DFT results

When an ordered alloy with Bi on 1 of 8 As sites in GaAs in F-43m (neutral Ga8As7Bi cell of symmetry F-43m, in tension along [111], other stresses relaxed) is calculated with r²SCAN (remark: on a k-mesh that may miss the band edges), the calculated band gap (from the highest filled to the lowest empty level, so zero if the guest adds carriers, at 0% tensile strain) is 0.18 eV, the calculated band gap (from the highest filled to the lowest empty level, so zero if the guest adds carriers, at 1% tensile strain) is 0.11 eV, the calculated band gap (from the highest filled to the lowest empty level, so zero if the guest adds carriers, at 2.5% tensile strain) is 0.00 eV, the calculated band gap (from the highest filled to the lowest empty level, so zero if the guest adds carriers, at 5% tensile strain) is 0.00 eV, the calculated band gap (from the highest filled to the lowest empty level, so zero if the guest adds carriers, at 7.5% tensile strain) is 0.00 eV and the calculated band gap (from the highest filled to the lowest empty level, so zero if the guest adds carriers, at 10% tensile strain) is 0.00 eV. We ran RPBE on rescaled r2SCAN geometries on an unsupported Ø 0.45 nm nanowire with [100] axial orientation, made of PdSi in Pnma, no. 62 (6 atoms per repeat, as Pd3Si3) (remark: partly reconstructed from the ideal cut) and found that its calculated band gap is 0.35 eV. Measurements on undoped PdSi (B31, Pnma) find a band gap of 0 eV (a metal, no gap). When CaO in Fm-3m (in shear on (110) along [1-10], other stresses relaxed) is calculated with r²SCAN (remark: past the first instability in r2SCAN; on a coarse k-mesh that may miss the band edges), the band gap (at r2SCAN's highest stress) is 3.71 eV. We ran HSE06 on r2SCAN geometries on an ordered alloy with B substituting for 1 of 16 Ge atoms in Ge in Fd-3m, no. 227 (neutral Ge15B cell of symmetry F-43m, in shear on (111) along [11-2], other stresses relaxed) (remark: on a coarse k-mesh that may miss the band edges) and found that its band gap (from the highest filled to the lowest empty level, so zero if the guest adds carriers, at r2SCAN's highest stress) is 0.00 eV. When P in Cmce (black-phosphorus-type structure, axes a < c < b, in tension along [100], other stresses relaxed) is calculated with HSE06 on r2SCAN+rVV10 geometries (remark: past the first instability in r2SCAN+rVV10; on a coarse k-mesh that may miss the band edges), the band gap (at r2SCAN+rVV10's highest stress) is 0.00 eV. When (111) cleavage of ZnSe in F-43m, no. 216 (cut between atomic planes 2.45 Å apart, with Zn outermost on one side and Se on the other) is calculated with r²SCAN (remark: on a k-mesh that may miss the band edges), the calculated band gap (at a rigid opening of 0.15 Å) is 1.75 eV, the calculated band gap (at a rigid opening of 0.3 Å) is 1.56 eV, the calculated band gap (at a rigid opening of 0.45 Å) is 1.30 eV, the calculated band gap (at a rigid opening of 0.6 Å) is 1.02 eV, the calculated band gap (at a rigid opening of 0.8 Å) is 0.64 eV and the calculated band gap (at a rigid opening of 1.05 Å) is 0.19 eV. When Si in P63/mmc, no. 194 (hexagonal-diamond structure, in shear on (10-10) along [-12-10], other stresses relaxed) is calculated with r²SCAN (remark: on a k-mesh that may miss the band edges), the calculated band gap (at 17.5% shear strain) is 0.00 eV, the calculated band gap (at 21% shear strain) is 0.00 eV, the calculated band gap (at 24.5% shear strain) is 0.00 eV, the calculated band gap (at 28% shear strain) is 0.00 eV and the calculated band gap (at 31.5% shear strain) is 0.00 eV. When (100) cleavage of CaF2 in Fm-3m, no. 225 (fluorite-type structure, a cut that shares one atomic plane's atoms between the two sides, with F outermost on both sides) is calculated with r²SCAN (remark: this cut was chosen for its relaxed work, and a flat one may break fewer bonds; on a k-mesh that may miss the band edges), the calculated band gap (at a rigid opening of 1.4 Å) is 5.68 eV, the calculated band gap (at a rigid opening of 1.9 Å) is 5.60 eV, the calculated band gap (at a rigid opening of 2.6 Å) is 5.62 eV and the calculated band gap (at a rigid opening of 3.6 Å) is 5.68 eV. When an ordered alloy with Sn substituting for 1 of 8 In atoms in InP in F-43m, no. 216 (neutral In7SnP8 cell of symmetry F-43m, in shear on (111) along [11-2], other stresses relaxed) is calculated with HSE06 on r2SCAN geometries (remark: on a coarse k-mesh that may miss the band edges), the band gap (from the highest filled to the lowest empty level, so zero if the guest adds carriers, at r2SCAN's highest stress) is 0.00 eV. We ran r²SCAN on InAs in F-43m, no. 216 (in compression along [110], other stresses relaxed) (remark: on a k-mesh that may miss the band edges) and found that its calculated band gap (at 0% compressive strain) is 0.00 eV, its calculated band gap (at 0.8% compressive strain) is 0.00 eV, its calculated band gap (at 2% compressive strain) is 0.00 eV, its calculated band gap (at 4% compressive strain) is 0.00 eV, its calculated band gap (at 6% compressive strain) is 0.00 eV and its calculated band gap (at 8% compressive strain) is 0.00 eV. When BeTe in F-43m, no. 216 (in shear on (111) along [1-10], other stresses relaxed) is calculated with HSE06 on r2SCAN geometries (remark: on a coarse k-mesh that may miss the band edges), the band gap (at r2SCAN's highest stress) is 0.77 eV. We ran r²SCAN on (001) cleavage of SiO2 in P42/mnm, no. 136 (rutile-type structure, cut between atomic planes 1.33 Å apart, with Si and O outermost on both sides) (remark: on a k-mesh that may miss the band edges) and found that its calculated band gap (at a rigid opening of 1.4 Å) is 1.56 eV, its calculated band gap (at a rigid opening of 1.9 Å) is 0.88 eV, its calculated band gap (at a rigid opening of 2.6 Å) is 0.53 eV and its calculated band gap (at a rigid opening of 3.6 Å) is 0.47 eV. We ran r²SCAN on cleavage on the (100) plane of BN in F-43m (cut between atomic planes 0.90 Å apart, with B outermost on one side and N on the other) (remark: on a k-mesh that may miss the band edges) and found that its calculated band gap (at a rigid opening of 0.15 Å) is 4.36 eV, its calculated band gap (at a rigid opening of 0.3 Å) is 3.06 eV, its calculated band gap (at a rigid opening of 0.45 Å) is 1.35 eV, its calculated band gap (at a rigid opening of 0.55 Å) is 0.24 eV, its calculated band gap (at a rigid opening of 0.6 Å) is 0.00 eV and its calculated band gap (at a rigid opening of 0.8 Å) is 0.00 eV.